DFT results

| Formula | Symmetry | Method | Remark | Result |
|---|---|---|---|---|
| Ag2CuPO4 | P1, no. 1 | DFT (r2SCAN) | signs depend on the cell's orientation | electrons' part of the Pockels coefficient (r22) -12.8 pm/V; electrons' part of the Pockels coefficient (r61) -4.83 pm/V; electrons' part of the Pockels coefficient (r11) 5.26 pm/V; electrons' part of the Pockels coefficient (r43) -5.81 pm/V; electrons' part of the Pockels coefficient (r62) 2.29 pm/V; electrons' part of the Pockels coefficient (r51) 3.08 pm/V |
| AlSe (aluminum monoselenide) | P-6m2, no. 187 | r²SCAN and r²SCAN+rVV10 | signs depend on the cell's orientation | electrons' part of the Pockels coefficient (r22) 1.47 pm/V |
| CsHoSiS4 | P212121, no. 19 | r²SCAN and r²SCAN+rVV10 | signs depend on the cell's orientation | electrons' part of the Pockels coefficient (r52) 0.16 pm/V; electrons' part of the Pockels coefficient (r63) 0.13 pm/V; electrons' part of the Pockels coefficient (r41) 0.16 pm/V |